{"compound": "CaIn2SiO6", "space_group": "Cc, #9", "system": "under biaxial strain of -2.4% in the (001) plane", "method": "r2SCAN0", "computed electronic band gap [eV]": 4.99}
{"compound": "Cu2Al2SSe3", "space_group": "P1", "method": "DFT-HSE06", "computed electronic band gap [eV]": 2.47}
{"compound": "C4H3N3", "space_group": "Pc", "system": "+3% uniaxial strain along [001]", "method": "HSE06+D3", "computed electronic band gap [eV]": 5.45}
{"compound": "C8H18N2Te4", "space_group": "C2/m", "method": "r2SCAN+D3(BJ)-ATM", "computed electronic band gap [eV]": 1.11}